DFT results

Task: estimate the r2SCAN+rVV10 result for a gain peak (mostly the O-H stretch of weakly hydrogen-bonded OH bonded to Si) in the infrared difference spectrum (after less before, reacting groups only, field normal to the surface, 20 cm-1 line width) of the step O-HfCl3* + H2Se → O-HfCl2(SeH)* + HCl (earlier: HfCl4 binds at O-H and loses Cl as HCl) on Q³ α-cristobalite SiO2(101) surface (4.9 SiOH nm⁻²) (slab model with a cell area of 1.6 nm²) (remark: not checked against measurements; the product may have lower forms).
Answer: IR intensity increase ΔI per cell, as one line of the same peak height 220 km/mol